DFT results

With SCAN, we obtain for BaAl2Se4 in I4/m (on the lattice of BaFe2Se4) a calculated smallest direct gap of 2.888 eV.